- Pb4CdS5 in Immm, (100) facet, t_film = 8.2 Å: r2SCAN+SOC (remark: doubtful: it includes the strain energy of another functional's geometry) surface energy 0.3 J/m²
- La3Ni in Pnma, (100) facet, t_film = 7.0 Å: r²SCAN surface energy 0.9 J/m²
- MgCuS2 in P3m1, (11-20) facet, t_film = 3.8 Å: LDA (remark: doubtful: it includes the strain energy of another functional's geometry) surface energy 0.5 J/m²
- orthorhombic LuFeO3 in Pnma, (100) facet, t_film = 8.3 Å: r²SCAN surface energy 1.4 J/m²